Calculated properties

InGaZnO4 (amorphous, quench rate = 270 K/ps), O atom (of a hydroxyl; neighbours Zn at 2.03 Å (which has 4 O), In at 2.21 Å (6 O), In at 2.62 Å (6 O); H at 0.978 Å; 0.98 Å from the defect) at an O vacancy holding two H (charge +2; as one H on metal and a hydroxyl; the missing O was bonded to 1 In, 1 Ga and 2 Zn; nearest metals Ga at 1.8 Å, Zn at 2.1 Å, In at 2.3 Å, Zn at 2.5 Å and Zn at 3.3 Å) | HSE06 ΔSCF on r2SCAN geometries (remark: a learned potential made the glass; without the cell's charged background, about 0.2 eV higher per unit of positive charge) | EB(O 1s) − ⟨EB(O 1s, defect-free film)⟩: 0.80 eV